DFT results

| formula | symmetry | case | method | remark | smallest-magnitude principal value of the ²⁹Si hyperfine tensor [MHz] | intermediate-magnitude principal value of the ²⁹Si hyperfine tensor [MHz] | largest-magnitude principal value of the ²⁹Si hyperfine tensor [MHz] |
|---|---|---|---|---|---|---|---|
| 4H-silicon carbide | #186 | pair made of a boron dopant on a silicon site and a chlorine dopant on a carbon site, 4H polytype, charge -1, spin 1/2, on the hexagonal site of C and the quasi-cubic site of Si, about C1 symmetry, nucleus: Si with 4 C at 1.88 to 1.90 Å, 2.67 Å from the atom with the most spin | HSE06 | the isotropic part lacks core polarization | -8.33 | -8.52 | -13.3 |
| Si (silicon) | - | pair made of substitutional selenium and a nickel interstitial defect, charge +1, spin 1/2, about Cs symmetry, nucleus: Si with 4 Si at 2.35 to 2.36 Å, 5.8 Å from the atom with the most spin, mean of 2 alike | HSE06 | probably depends on the cell's size; the isotropic part lacks core polarization | -15.5 | -15.6 | -17.0 |